First-principles data

At the DFT-PBEsol level, triclinic NbMoS₂Se₂ [P1̄, triclinic] shows a density of states within about 0.4 eV of the Fermi level of 0.565 states/eV per atom.
At the DFT-PBEsol level, La4Y2Sn3N2 [Imm2] shows a volume of 27.2 Å³/atom.
At the DFT-PBEsol level, monoclinic ordered Mg₀.₅Cd₀.₅S₀.₅Se₀.₅ [Cm, monoclinic] shows an energy of formation of -0.95 eV/atom.
According to HSE06+D3(BJ), a two-dimensional crystal of trigonal Li₂ThBr₆ [P3̄1m, trigonal] (1 layer) (remark: doubtful: the k-points may have missed a band edge, or a crossing of bands) has an electron affinity of 2.73 eV.
At the r2SCAN+D3(BJ) level, orthorhombic ordered CuSi₀.₅Ge₀.₅O₃ [Pmm2, orthorhombic] (remark: doubtful: the cells may be in different spin or electronic states, so their differences needn't come from the stated change) shows an energy of mixing from CuSiO3 and CuGeO3 in the Pmma structure of 78.15 meV/atom.
At the DFT (LDA) level, monoclinic CsRbAg₂ZrTe₄ [P2, monoclinic] shows a computed widest gap near the Fermi level of 1.352 eV and a computed gap between filled and empty levels of 1.352 eV.
According to r2SCAN+rVV10+SOC, Li substituting for Pd in TiPd2 [I4/mmm] (1 in 18) has a density of states within about 0.4 eV of the Fermi level of 0.576 states/eV per atom.
At the WC level, a neutral lanthanum vacancy defect in tetragonal Sr₂LaMn₂O₇ [I4mm, tetragonal] (48-atom cell, from the pure elements) (remark: doubtful: it includes the strain energy of another functional's geometry) shows a defect formation energy of 7.93 eV.
According to DFT-r2SCAN, the (112̄0) surface of hexagonal Ba₂AgAuAs₂ [P6̄m2, hexagonal] (4.5 Å film) has a mean distance to the nearest neighbour of 2.738 Å, a distance between the film's outermost nuclei of 2.486 Å and a shortest distance between two atoms of 2.506 Å.
According to r2SCAN-L, hexagonal Pt₂SnBi [P6̄m2, hexagonal] has a density of states within about 0.2 eV of the Fermi level of 0.405 states/eV per atom and a mean Fermi velocity of 8.493 10⁵ m/s.
According to DFT-HSE06, monoclinic CoNiInSb [P2₁, monoclinic] has a density of states within about 0.2 eV of the Fermi level of 0.351 states/eV per atom.
According to DFT-r2SCAN, the (101̄0) surface of hexagonal MoCo₅ [P6̄2m, hexagonal] (3.8 Å film) has a density of states within about 0.2 eV of the Fermi level of 1.015 states/eV per atom, a spin polarisation near the Fermi level of -26.94 % and a largest spin moment on one atom of 2.079 μB.
At the DFT-PBEsol level, the (11-20) surface of hexagonal CsVCl3 [P63/mmc] (10.8 Å film) (remark: not the ground state) shows an electron affinity of 2.76 eV.
According to PET-OMat-S (machine-learned potential), orthorhombic Ti₆Nb₃FeCo₂ [Cmmm, orthorhombic] has a shear modulus (Hill average) of 44.49 GPa, a Young's modulus (Hill average) of 121.3 GPa, a highest zone-centre vibration of the computed cell of 269.3 cm⁻¹, an energy of mixing from Ti2NbCo and Ti2NbFe in the P4/mmm structure of 3.888 meV/atom, a Poisson's ratio (Hill average) of 0.363 and a longitudinal speed of sound in a polycrystal of 5.573 km/s.
According to DFT-PBEsol, the (001) surface of orthorhombic TaPd₃ [Pmmn, orthorhombic] (9.7 Å film) has a surface energy of 2.00 J/m2.
At the r2SCAN+SOC level, the (10-10) surface of Nb2Ru [P-3m1] (7.8 Å film) shows a work function of 3.95 eV.
According to r2SCAN+D3(BJ)-ATM, the (112̄0) surface of hexagonal Hf₄C₂SbAs [P6̄m2, hexagonal] (8.4 Å film) has a density of states within about 0.2 eV of the Fermi level of 0.352 states/eV per atom.
At the DFT-r2SCAN level, the (101̄1) surface of trigonal CeAl₂Ge₂ [P3̄m1, trigonal] (9.7 Å film) shows a net moment of 0.26 μB/atom.
At the DFT-r2SCAN level, substitutional bismuth on the tin site in monoclinic ordered Sn₀.₂Si₀.₈ [C2/m, monoclinic] (25% Bi) shows a lattice constant a of 13.31 Å, a lattice constant b of 4.006 Å, a lattice constant c of 9.799 Å, a mean distance from the doped site to its 4 nearest neighbours of 2.701 Å and a change in volume per atom of 0.837 %.
At the BEEF-vdW level, the (110) surface of orthorhombic NiB [Pnma, orthorhombic] (7.8 Å film) (remark: doubtful: it includes the strain energy of another functional's geometry) shows a surface energy of 2.12 J/m2.
At the DFT-HSE06 level, the (101̄0) surface of rhombohedral YNi₂Ga [R3̄m, rhombohedral] (11.8 Å film) shows a density of states within about 0.2 eV of the Fermi level of 0.469 states/eV per atom.
At the optPBE-vdW level, substitutional silicon on the tin site in orthorhombic Ba₅In₂Sn [Fmmm, orthorhombic] (1 in 4) shows a density of states within about 0.4 eV of the Fermi level of 1.107 states/eV per atom.
According to r2SCAN+D3(BJ), a neutral Te vacancy in Hf3TiSe6Te2 [P2/m] (24-atom cell, from the pure elements) has a defect formation energy of 3.14 eV.
At the DFT (LDA) level, monoclinic MoReS₃Te [Pm, monoclinic] (remark: doubtful: it includes the strain energy of another functional's geometry) shows an energy of formation of -0.58 eV/atom.